Simulation summary

CHOH adsorbed on Ru(0001) with a precoverage of 2.0 CH₂CHCHCH₂ nm⁻² (cell cross-section 1.02 nm^2) was studied in rev-vdW-DF2 (remark: this method missed its lab check on clean surfaces; an adsorbed state may be short-lived), where its formation energy (against CH4(g), H2O(g) and H2(g)) equals 1.34 eV and its change in adsorption energy from the clean surface (positive if weaker) equals 0.19 eV. The reaction Ge-Se + NH3 → Ge-NH2 + H-Se of one molecule with one Ge-Se bond in GeSe glass (one scissile bond of 2.5 Å selected for a low-lying transition state, with 2 Se around the target Ge and 2 Ge around the leaving Se, whose other bond is at 93° to it) was studied in r²SCAN+rVV10 (remark: not checked against measurements; a learned potential made the glass), where its energy of the molecule beside the bond before it reacts (relative to the free gas and the empty glass) equals -0.56 eV. Within r²SCAN ΔSCF on r²SCAN+rVV10 geometries, a Hf atom (bonded to 4 N, and to O of the surface) of intact adsorbed Hf(NMe2)4 on hydroxylated monoclinic (1̄11) HfO₂ with surface densities of 2.3 × 10¹⁴ cm⁻² terminal OH, 2.3 × 10¹⁴ cm⁻² bridging OH and 2.3 × 10¹⁴ cm⁻² H₂O (surface coverage 0.76 nm⁻²) (remark: not checked against measurements; at best metastable, as a reacted form is lower; a bond of the surface opens; less sure for a transition metal in a compound) is found to have a core-level Hf 4f7/2 binding-energy shift (relative to Hf bonded to 4 N in gaseous Hf(NMe2)4) of 0.01 eV, an initial-state part of the Hf 4f7/2 shift (relative to Hf bonded to 4 N in gaseous Hf(NMe2)4) of 0.95 eV and a final-state (screening) part of the Hf 4f7/2 shift (relative to Hf bonded to 4 N in gaseous Hf(NMe2)4) of -0.94 eV. Within DFT-r2SCAN, a Sn_{N} center in Nb₄N₃ in I4/mmm, no. 139 (most stable of the symmetry-inequivalent sites) is found to have a Bader charge of Sn of -0.92 e, a magnetic moment of Sn of 0 μB, a relaxation volume of 21.0 Å³, a shortest Sn-Nb distance of 2.51 Å and a shortest Sn-N distance of 3.11 Å. Within G0W0@ωB97X-D3(BJ)//ωB97X-D3(BJ), gaseous LaCl2(OMe) (name: dichloro(methoxo)lanthanum) (remark: not checked against measurements) is found to have a binding energy of occupied level 1 (counted from the highest, with levels of like energy grouped) of 10.5 eV, a binding energy of occupied level 2 (counted from the highest, with levels of like energy grouped) of 10.7 eV, a binding energy of occupied level 3 (counted from the highest, with levels of like energy grouped) of 11.0 eV, a binding energy of occupied level 4 (counted from the highest, with levels of like energy grouped) of 11.2 eV, a binding energy of occupied level 5 (counted from the highest, with levels of like energy grouped) of 11.3 eV and a binding energy of occupied level 6 (counted from the highest, with levels of like energy grouped) of 11.6 eV. The Se_{Si}–Sb_{Si} complex in diamond cubic Si in Fd3̄m, no. 227 (lowest-energy configuration for each charge state) was studied in DFT-HSE06 (remark: the pair may not be bound), where its relaxation volume (charge +2, Fermi level at the valence band top) equals 18.0 Å³, its relaxation volume (charge +2, Fermi level at the conduction band bottom) equals 12.3 Å³, its slope of the formation energy with tensile biaxial strain in the (001) plane (charge +2, Fermi level at the valence band top) equals -139 meV/%, its slope of the formation energy with tensile strain under uniaxial stress along [110] (charge +2, Fermi level at the valence band top, minimum over orientations) equals -90 meV/% and its slope of the formation energy with tensile strain under uniaxial stress along [110] (charge +2, Fermi level at the valence band top, maximum over orientations) equals -39 meV/%. the reaction Rh(Me-amd)(CO)2* + O* → Rh(Me-amd)(CO)* + CO2* on Rh(111) precovered with 10.2 O per nm² (1.57 nm² cell, Me-amd: N,N'-dimethylacetamidinate) was studied in harmonic transition-state theory on optB88-vdW//rev-vdW-DF2 (remark: the same calculation in rev-vdW-DF2 missed its lab check on clean surfaces' barriers; the barrier may be too high, as the path starts above the reactants' lowest state; the barrier may be too low, as DFT didn't follow the whole path; a lower path may have been missed; DFT didn't follow the whole path; may be too fast, as any rise to the separated fragments isn't counted), where its log10 of the forward rate constant in s⁻¹ (200 °C, per site at unit coverages) equals -0.6, its log10 of the forward rate constant in s⁻¹ (300 °C, per site at unit coverages) equals 1.8 and its log10 of the forward rate constant in s⁻¹ (400 °C, per site at unit coverages) equals 3.5. Within DFT-r2SCAN, Bi substituting for Al in alpha-alumina in R-3c, rhombohedral (total magnetization (μB): 1 for q = +1, 0 for q = 0) is found to have a mass-weighted displacement ΔQ between the charge states (+1/0) of 2.11 amu^½ Å and a largest displacement of an atom between the charge states (+1/0) of 0.12 Å. Within r²SCAN-D4/SMD//B3LYP-D4, the aqueous cleavage of the Si-O bond of Si(CH3)3-OH (a cluster model of a low-k organosilicate) by water (helped by H3PO4) (3 further explicit waters, etchant at 1 mol/L, associative path) (remark: this method missed its lab check; the change with temperature is unreliable) is found to have a log10 of the Eyring rate per bond in s⁻¹ (80 °C, 1 mol/L of etchant) of -0.3 and a log10 of the Eyring rate per bond in s⁻¹ (160 °C, 1 mol/L of etchant) of 0.4. the aqueous cleavage of the Si-C bond of Si(OH)2F-CH3 (a cluster model of a low-k organosilicate) by two HF (3 further explicit waters, etchant at 1 mol/L, its parts already together, associative path) was studied in r²SCAN-D4/SMD//B3LYP-D4 (remark: this method missed its lab check), where its Gibbs energy of the product complex relative to the separated reactants (25 °C) equals -87.8 kJ/mol. Within r²SCAN on HSE06 geometries, the N_{O}–F_{O} complex in sinoite (Si₂N₂O) (charge +1, spin 1/2, about Cs symmetry, nucleus: Si with 1 O at 1.62 Å and 3 N at 1.71 to 1.74 Å, 4.18 Å from the atom with the most spin, mean of 2 alike) is found to have a net spin on the atom (in its Voronoi cell) of 0.003 electrons. Pt/Pd(100) (single adatom) was studied in DFT-PBEsol (remark: the same calculation in r2SCAN+rVV10 missed its lab check on metal adatoms), where its adsorption energy from the free atom (negative if bound) equals -5.353 eV.